DFT results

beta-Si3N4 (space group P63/m), vacancy of N next to interstitial H, on the N site with 3 Si neighbours at a mean 1.73 Å, net spin 1 μB at charge +1 and 0 μB at charge 0, in a metastable form at charge 0
functional: r2SCAN
remark: one charge is never the lowest (negative U); a lower electronic state was found; such values missed their lab check
luminescence band width at 0 K for capture of an electron by the defect with charge +1: 0.62 eV

C (space group Fd-3m, no. 227), substitutional scandium (Sc_C), total spin moment of 0 μB in the +1 charge state and 1 μB in the 0 charge state
functional: HISS
remark: the spin is unsure; may be a broken-symmetry spin state; such values missed their lab check
luminescence band width at 0 K for capture of an electron by the defect with charge +1: 0.10 eV
free-to-bound emission linewidth at 0 K (hole capture in charge state 0): 0.18 eV

hexagonal La2O3, nitrogen substituting for oxygen (N_O), total spin moment of 2 μB in the +3 charge state and 1 μB in the +2 charge state
functional: HISS
remark: one charge is never the lowest (negative U); the host also self-traps holes; such values missed their lab check
free-to-bound emission linewidth at 0 K (hole capture in charge state +2): 0.49 eV

quartz (SiO2) (space group P3_221, no. 154), carbon–vacancy complex (C_O–V_O), total spin moment of 1 μB in the -1 charge state and 0 μB in the -2 charge state
functional: r2SCAN
remark: such values missed their lab check
free-to-bound emission linewidth at 0 K (hole capture in charge state -2): 0.66 eV

cubic BAs (space group F-43m, no. 216), titanium substituting for boron (Ti_B), total spin moment of 1 μB in the 0 charge state and 2 μB in the -1 charge state
functional: HISS
remark: such values missed their lab check
luminescence band width at 0 K for capture of an electron by the defect with charge 0: 0.07 eV
free-to-bound emission linewidth at 0 K (hole capture in charge state -1): 0.07 eV

monoclinic HfO2 (space group P21/c), Sr on Hf's site next to a vacancy of O, on the O site with 3 Hf neighbours at a mean 2.08 Å, net spin 1 μB at charge -1 and 0 μB at charge -2
functional: r2SCAN
remark: the host also self-traps holes; such values missed their lab check
free-to-bound emission linewidth at 0 K (hole capture in charge state -2): 0.47 eV

MgO, silver substituting for magnesium (Ag_Mg), total spin moment of 1 μB in the 0 charge state and 0 μB in the -1 charge state
functional: DD-r²SCAN
remark: such values missed their lab check
luminescence band width at 0 K for capture of an electron by the defect with charge 0: 0.77 eV
free-to-bound emission linewidth at 0 K (hole capture in charge state -1): 0.67 eV

m-ZrO2, tantalum substituting for zirconium (Ta_Zr), total spin moment of 0 μB in the +1 charge state and 1 μB in the 0 charge state
functional: DD-r²SCAN
remark: the host also self-traps holes; such values missed their lab check
free-to-bound emission linewidth at 0 K (hole capture in charge state 0): 0.57 eV

rutile SnO2 (space group P42/mnm), Re on Sn's site, net spin 0 μB at charge +3 and 1 μB at charge +2
functional: DD-r²SCAN
remark: such values missed their lab check
luminescence band width at 0 K for capture of an electron by the defect with charge +3: 0.51 eV

4H-SiC, aluminum–vacancy complex (Al_Si–V_Si), on a hexagonal Si lattice site and a quasi-cubic Si lattice site, respectively, total spin moment 3 μB in the -2 charge state and 2 μB in the -3 charge state
functional: HSE06
remark: the spin is unsure; the pair isn't bound at some charges; such values missed their lab check
free-to-bound emission linewidth at 0 K (hole capture in charge state -3): 0.38 eV

β-Ga2O3, zirconium–vacancy complex (Zr_Ga–V_Ga), first Ga site 4-coordinate by O, mean 1.84 Å, second Ga site 4-coordinate by O, mean 1.84 Å, spin-only moments 2 μB (charge 0) and 1 μB (charge -1)
functional: HISS
remark: it has rearranged away from the named sites; one charge is never the lowest (negative U); the host also self-traps holes; such values missed their lab check
free-to-bound emission linewidth at 0 K (hole capture in charge state -1): 0.59 eV

CuAu-I ordered InGaAs2 (space group P-4m2), Sb on Ga's site, net spin 0 μB at charge +2 and 1 μB at charge +1
functional: HISS
remark: such values missed their lab check
free-to-bound emission linewidth at 0 K (hole capture in charge state +1): 0.15 eV